PBEsol ΔSCF on r²SCAN+rVV10 geometries gives a surface W atom (bonded to H and 10 W, and to C of the adsorbate; level with the adsorbate-free surface's top heavy atom; one of 2 alike) beside the adsorbed product of the step GaMe3 → GaMe2* + Me* on pristine tungsten (110) substrate (surface coverage 0.88 nm⁻²) (remark: its lab check passed, but had no case like this; the product may have lower forms) a core-level W 4f7/2 binding energy (from the Fermi level, calibrated to one measured line) of 31.24 eV and a core-level W 4f7/2 binding-energy shift (relative to the substrate's own line) of -0.15 eV.